Computed values

Task: estimate the a collision-limit estimate on CCSD(T)//PBE0-D3(BJ) result for the gas-phase reaction Ti(SiH3)(NMe2)3 → Ti(SiH3)(NMe2)2 + NMe2 (remark: not checked against measurements).
Answer: upper-bound log10 k(p→∞) at 200 °C, with k in s⁻¹ -20.4, upper-bound log10 k(p→∞) at 300 °C, with k in s⁻¹ -13.2 and upper-bound log10 k(p→∞) at 400 °C, with k in s⁻¹ -8.2

Task: estimate the a collision-limit estimate on CCSD(T)//PBE0-D3(BJ) result for the gas-phase reaction Rh(C5Me5)(chd) → Rh(C5Me5) + chd (chd: 1,3-cyclohexadiene) (remark: not checked against measurements).
Answer: upper-bound log10 k(p→∞) at 200 °C, with k in s⁻¹ -21.0, upper-bound log10 k(p→∞) at 300 °C, with k in s⁻¹ -13.8 and upper-bound log10 k(p→∞) at 400 °C, with k in s⁻¹ -8.7

Q: What does a collision-limit estimate on r²SCAN-D4//PBE0-D3(BJ) give for the gas-phase reaction Ti(SiH3)(OMe)3 → Ti(OMe)3 + SiH3 (remark: not checked against measurements)?
A: The upper-bound log10 k(p→∞) at 200 °C, with k in s⁻¹ is -2.6, the upper-bound log10 k(p→∞) at 300 °C, with k in s⁻¹ is 1.4 and the upper-bound log10 k(p→∞) at 400 °C, with k in s⁻¹ is 4.2.

Q: What does a collision-limit estimate on CCSD(T)//PBE0-D3(BJ) give for the gas-phase reaction [BeCl2]2 → 2 BeCl2 (remark: not checked against measurements)?
A: The upper-bound log10 k(p→∞) at 200 °C, with k in s⁻¹ is 5.6, the upper-bound log10 k(p→∞) at 300 °C, with k in s⁻¹ is 7.5 and the upper-bound log10 k(p→∞) at 400 °C, with k in s⁻¹ is 8.9.

Task: estimate the a collision-limit estimate on PBE0-D3(BJ) result for the gas-phase reaction AlH3(NMe3) → AlH3 + NMe3 (remark: not checked against measurements).
Answer: upper-bound log10 k(p→∞) at 200 °C, with k in s⁻¹ 2.8, upper-bound log10 k(p→∞) at 300 °C, with k in s⁻¹ 5.3 and upper-bound log10 k(p→∞) at 400 °C, with k in s⁻¹ 7.1

Q: What does a collision-limit estimate on ωB97M-V//PBE0-D3(BJ) give for the gas-phase reaction SiH2F2 → SiHF2 + H (remark: not checked against measurements)?
A: The upper-bound log10 k(p→∞) at 200 °C, with k in s⁻¹ is -27.4, the upper-bound log10 k(p→∞) at 300 °C, with k in s⁻¹ is -19.6 and the upper-bound log10 k(p→∞) at 400 °C, with k in s⁻¹ is -14.2.

Task: estimate the a collision-limit estimate on r²SCAN-D4//PBE0-D3(BJ) result for the gas-phase reaction Hf(NH2)(OMe)3 → Hf(OMe)3 + NH2 (remark: not checked against measurements).
Answer: upper-bound log10 k(p→∞) at 200 °C, with k in s⁻¹ -25.8, upper-bound log10 k(p→∞) at 300 °C, with k in s⁻¹ -18.0 and upper-bound log10 k(p→∞) at 400 °C, with k in s⁻¹ -12.5

Q: What does a collision-limit estimate on ωB97M(2)//PBE0-D3(BJ) give for the gas-phase reaction Cu(nacnac)(C2H4) → Cu(nacnac) + C2H4 (nacnac: N,N'-dimethyl-2,4-pentanediiminato) (remark: not checked against measurements)?
A: The upper-bound log10 k(p→∞) at 200 °C, with k in s⁻¹ is 2.6, the upper-bound log10 k(p→∞) at 300 °C, with k in s⁻¹ is 5.3 and the upper-bound log10 k(p→∞) at 400 °C, with k in s⁻¹ is 7.3.

Q: What does a collision-limit estimate on r²SCAN-D4//PBE0-D3(BJ) give for the gas-phase reaction TiCl3(Me-amd) → TiCl2(Me-amd) + Cl (Me-amd: N,N'-dimethylacetamidinato) (remark: not checked against measurements)?
A: The upper-bound log10 k(p→∞) at 200 °C, with k in s⁻¹ is -22.9, the upper-bound log10 k(p→∞) at 300 °C, with k in s⁻¹ is -16.0 and the upper-bound log10 k(p→∞) at 400 °C, with k in s⁻¹ is -11.1.

Task: estimate the a collision-limit estimate on ωB97M(2)//PBE0-D3(BJ) result for the gas-phase reaction Ga(NEt2)3 → Ga(NEt2)2 + NEt2 (remark: not checked against measurements).
Answer: upper-bound log10 k(p→∞) at 200 °C, with k in s⁻¹ -14.1, upper-bound log10 k(p→∞) at 300 °C, with k in s⁻¹ -8.0 and upper-bound log10 k(p→∞) at 400 °C, with k in s⁻¹ -3.8

Q: What does a collision-limit estimate on ωB97M(2)//PBE0-D3(BJ) give for the gas-phase reaction AlMe2(NC4H8) → AlMe2 + NC4H8 (NC4H8: pyrrolidino) (remark: not checked against measurements)?
A: The upper-bound log10 k(p→∞) at 200 °C, with k in s⁻¹ is -24.9, the upper-bound log10 k(p→∞) at 300 °C, with k in s⁻¹ is -17.1 and the upper-bound log10 k(p→∞) at 400 °C, with k in s⁻¹ is -11.7.

Task: estimate the a collision-limit estimate on ωB97M-V//PBE0-D3(BJ) result for the gas-phase reaction WF5(OSiMe3) → WF5 + OSiMe3 (remark: not checked against measurements; unsure, as CCSD(T) disagrees).
Answer: upper-bound log10 k(p→∞) at 200 °C, with k in s⁻¹ -28.4, upper-bound log10 k(p→∞) at 300 °C, with k in s⁻¹ -20.0 and upper-bound log10 k(p→∞) at 400 °C, with k in s⁻¹ -14.1

Q: What does a collision-limit estimate on CCSD(T)//PBE0-D3(BJ) give for the gas-phase reaction InCl3(PMe3) → InCl3 + PMe3 (remark: not checked against measurements)?
A: The upper-bound log10 k(p→∞) at 200 °C, with k in s⁻¹ is 2.3, the upper-bound log10 k(p→∞) at 300 °C, with k in s⁻¹ is 5.1 and the upper-bound log10 k(p→∞) at 400 °C, with k in s⁻¹ is 7.0.

Q: What does a collision-limit estimate on CCSD(T)//PBE0-D3(BJ) give for the gas-phase reaction AlF3(OH2) → AlF3 + H2O (remark: not checked against measurements)?
A: The upper-bound log10 k(p→∞) at 200 °C, with k in s⁻¹ is 3.1, the upper-bound log10 k(p→∞) at 300 °C, with k in s⁻¹ is 5.4 and the upper-bound log10 k(p→∞) at 400 °C, with k in s⁻¹ is 7.0.

Task: estimate the a collision-limit estimate on r²SCAN-D4//PBE0-D3(BJ) result for the gas-phase reaction Ru(tBu-amd)2(CO)2 → Ru(tBu-amd)2(CO) + CO (tBu-amd: N,N'-di-tert-butylacetamidinato) (remark: not checked against measurements).
Answer: upper-bound log10 k(p→∞) at 200 °C, with k in s⁻¹ -3.0, upper-bound log10 k(p→∞) at 300 °C, with k in s⁻¹ 0.8 and upper-bound log10 k(p→∞) at 400 °C, with k in s⁻¹ 3.5

Task: estimate the a collision-limit estimate on ωB97M(2)//PBE0-D3(BJ) result for the gas-phase reaction Si(NHtBu)4 → Si(NHtBu)3 + NHtBu (remark: not checked against measurements).
Answer: upper-bound log10 k(p→∞) at 200 °C, with k in s⁻¹ -27.1, upper-bound log10 k(p→∞) at 300 °C, with k in s⁻¹ -18.7 and upper-bound log10 k(p→∞) at 400 °C, with k in s⁻¹ -12.7

Task: estimate the a collision-limit estimate on r²SCAN-D4//PBE0-D3(BJ) result for the gas-phase reaction BiF2 → BiF + F (remark: not checked against measurements; spin-orbit coupling is treated only roughly).
Answer: upper-bound log10 k(p→∞) at 200 °C, with k in s⁻¹ -25.2, upper-bound log10 k(p→∞) at 300 °C, with k in s⁻¹ -18.1 and upper-bound log10 k(p→∞) at 400 °C, with k in s⁻¹ -13.1

Task: estimate the a collision-limit estimate on ωB97M(2)//PBE0-D3(BJ) result for the gas-phase reaction InMe2(dmp) → InMe2 + dmp (dmp: 3-dimethylaminopropyl) (remark: not checked against measurements).
Answer: upper-bound log10 k(p→∞) at 200 °C, with k in s⁻¹ -15.0, upper-bound log10 k(p→∞) at 300 °C, with k in s⁻¹ -8.7 and upper-bound log10 k(p→∞) at 400 °C, with k in s⁻¹ -4.3

Task: estimate the a collision-limit estimate on ωB97M(2)//PBE0-D3(BJ) result for the gas-phase reaction SnH3Ph → SnH3 + Ph (remark: not checked against measurements).
Answer: upper-bound log10 k(p→∞) at 200 °C, with k in s⁻¹ -18.9, upper-bound log10 k(p→∞) at 300 °C, with k in s⁻¹ -12.6 and upper-bound log10 k(p→∞) at 400 °C, with k in s⁻¹ -8.1

Q: What does a collision-limit estimate on PBE0-D3(BJ) give for the gas-phase reaction Ti(NMe2)4 → Ti(NMe2)3 + NMe2 (remark: not checked against measurements)?
A: The upper-bound log10 k(p→∞) at 200 °C, with k in s⁻¹ is -15.1, the upper-bound log10 k(p→∞) at 300 °C, with k in s⁻¹ is -9.0 and the upper-bound log10 k(p→∞) at 400 °C, with k in s⁻¹ is -4.7.

Q: What does a collision-limit estimate on r²SCAN-D4//PBE0-D3(BJ) give for the gas-phase reaction Hf(OMe)3(OEt) → Hf(OMe)3 + OEt (remark: not checked against measurements)?
A: The upper-bound log10 k(p→∞) at 200 °C, with k in s⁻¹ is -29.7, the upper-bound log10 k(p→∞) at 300 °C, with k in s⁻¹ is -20.7 and the upper-bound log10 k(p→∞) at 400 °C, with k in s⁻¹ is -14.4.

Q: What does a collision-limit estimate on PBE0-D3(BJ) give for the gas-phase reaction ScCp2(OiPr) → ScCp2 + OiPr (remark: not checked against measurements)?
A: The upper-bound log10 k(p→∞) at 200 °C, with k in s⁻¹ is -26.8, the upper-bound log10 k(p→∞) at 300 °C, with k in s⁻¹ is -18.6 and the upper-bound log10 k(p→∞) at 400 °C, with k in s⁻¹ is -12.9.

Q: What does a collision-limit estimate on CCSD(T)//PBE0-D3(BJ) give for the gas-phase reaction PEtCl2 → PCl2 + Et (remark: not checked against measurements)?
A: The upper-bound log10 k(p→∞) at 200 °C, with k in s⁻¹ is -11.6, the upper-bound log10 k(p→∞) at 300 °C, with k in s⁻¹ is -6.1 and the upper-bound log10 k(p→∞) at 400 °C, with k in s⁻¹ is -2.3.

Task: estimate the a collision-limit estimate on ωB97M(2)//PBE0-D3(BJ) result for the gas-phase reaction Hf(NMe2)2(OiPr)2 → Hf(NMe2)2(OiPr) + OiPr (remark: not checked against measurements).
Answer: upper-bound log10 k(p→∞) at 200 °C, with k in s⁻¹ -36.9, upper-bound log10 k(p→∞) at 300 °C, with k in s⁻¹ -27.1 and upper-bound log10 k(p→∞) at 400 °C, with k in s⁻¹ -20.1